Calculated properties

PBEsol run on Mg-Ti co-doped wurtzite GaN with 16.7% Mg and 16.7% Ti on the cation sites, (0001) film at +2% biaxial strain, one quasi-random Ga32Mg8Ti8N48 cell (remark: not checked against measurements) finished: electromechanical coupling kt² = 8.3 %